bare monoclinic HfO2(-111), F atom (bonded to 2 Hf of the surface) of the adsorbed product of the step WF6 → WF5* + F*, coverage 0.76 per nm²; PBEsol ΔSCF on r2SCAN+rVV10 geometries (remark: not checked against measurements; the product may have lower forms); F 1s BE shift (reference: F attached to W in WF6 vapor): -3.92 eV